{"formula": "aminated monoclinic HfO2(001), with 3.8 bridging NH2 and 3.8 bridging OH per nm², after replacing 3.8 NH2 per nm² by F", "case": "periodic surface cell, 1.05 nm² in area", "xc": "r²SCAN+rVV10", "remark": "the starting surface has a lower form", "mean Bader charge (added F bonded to 2 Hf) [e]": -0.77, "mean F-Hf bond length (added F bonded to 2 Hf) [Å]": 2.129}